{"formula": "PdNiTe4", "sg": "P2/m", "xc": "LDA", "electronic DOS in a window of about ±0.2 eV centered on the Fermi energy [states/eV per atom]": 0.488}